Calculated properties

[a mean-field microkinetic model on RPBE//rev-vdW-DF2 (worse than guessing on published processes)] thermal ALD of CuAl2 on Al/Cu-terminated θ-CuAl2(101) from Cu(dmap)2, then Al(N(CH3)2)3, then H2, doses: 10 Pa for 2 s then 100 Pa for 10 s then 100 Pa for 10 s, with 5 s purges, dmap: 1-dimethylamino-2-propoxide (remark: this model missed its lab check; the precursor already loosens a ligand as it lands; the model has no sink for the precursor's carbon, so any that stays limits growth; saturation is unsure, as dense layers rebuild the surface; no growth of CuAl2, with solid C favoured; that may be false, as this functional puts deposition too far uphill): net Al atom uptake per ALD cycle at 100 °C = 0.00 atoms/nm², net Cu atom uptake per ALD cycle at 100 °C = 0.00 atoms/nm², net Al atom uptake per ALD cycle at 200 °C = 0.00 atoms/nm², net Cu atom uptake per ALD cycle at 200 °C = 0.00 atoms/nm²